First-principles data

Formula & Space group & System & Theory & Result \\
\hline
hexagonal Sn$_{2}$ZnTi$_{6}$ & P$\bar{6}$2m, No. 189 & - & HSE06 hybrid DFT & V/N 17.9 A^3/atom \\
ZnSiAs2 & R3m & -1% biaxial strain in the (11-20) plane & r2SCAN meta-GGA & lowest optical-branch frequency at the BZ center (negative for an imaginary mode) 65.09 cm^-1 \\